Simulation summary

One impact of a neutral 25 eV Ar atom on bare monoclinic HfO2(-111) (incident at 30° from the normal, on a line that passes 0.55 Å from Hf 1.2 Å below the top and 1.68 Å from O 0.6 Å below the top, slab at 0 K, depths below the host's highest atom, negative above it) was studied in r²SCAN molecular dynamics (remark: one trajectory, not a mean), where its instantaneous depth of the bombarding particle 37 fs into the trajectory equals -0.41 angstrom, its instantaneous depth of the bombarding particle 45.6 fs into the trajectory equals -0.95 angstrom, its instantaneous depth of the bombarding particle 54.2 fs into the trajectory equals -1.54 angstrom, its instantaneous depth of the bombarding particle 62.7 fs into the trajectory equals -2.13 angstrom, its instantaneous depth of the bombarding particle 71.1 fs into the trajectory equals -2.73 angstrom and its instantaneous depth of the bombarding particle 79.6 fs into the trajectory equals -3.32 angstrom.

Within r²SCAN ΔSCF on HSE06 geometries, a Si atom (bonded to 1 O at 1.64 Å and 3 Si at 2.33 to 2.42 Å; bonded to the added O; 0.7 Å into the Si from the interface) at a Si dangling bond (backed by three Si) with added OH (charge 0; 0.5 Å into the amorphous HfO2 from the interface) in a stack of HfO2/Si(001) stack (remark: atoms' shifts narrowly missed their lab check; one small model of the interface; the frozen core made Si's shifts 12% too large in test molecules) is found to have a Si 2p XPS chemical shift from the mean binding energy inside the defect-free silicon of 0.58 eV.

SiGe (space group F-43m) doped with 3.7×10²⁰ cm⁻³ Zn occupying 1.56% of the Si sublattice (long-range-ordered alloy, regularly spaced neutral dopants, constrained to the pristine r2SCAN cell, no SO coupling) was studied in r²SCAN (remark: not checked against measurements), where its ΔE on doping of the lowest split VBM level equals -0.362 eV, its Bloch spectral weight of the lowest level of the split VBM equals 22 %, its ΔE on doping of the 2nd-lowest split VBM level equals 0.188 eV and its spectral weight carried by the second-lowest component of the split valence band maximum equals 77 %.

Within HISS, interstitial H in amorphous In2O3 (in cells of 150 atoms) (mean over sites, E_F = E_CBM, vs. ½H2) (remark: a learned potential made the glass; not checked against measurements; some of its traps are shallow in r2SCAN, and may ionise in a larger cell) is found to have a formation energy of the defect in the -1 charge state of 1.05 eV.